DFT results

substitutional Si on the Sn site in a freestanding puckered SnS monolayer by dielectric-dependent range-separated hybrid r2SCAN (remark: a charge is only barely stable) => lowest-energy charge state for a mid-gap Fermi level 0.00 e, highest stable charge state 2 e, most negative thermodynamically stable charge -2 e